Computed values

Formula	Space group	Functional	DOS(E$_{F}$) (with SOC) [per eV per atom]
B$_{2}$NpRhRu$_{2}$	Cmmm	r2SCAN	0.52